Simulation summary

* baddeleyite-type hafnium oxide, Ta at an interstitial site, spin state with total moment 1 μB for defect charge 0 and 0 μB for defect charge -1: r2SCAN (remark: such energies were too low in their lab check) vertical photoionization energy for electron emission from charge state -1 0.95 eV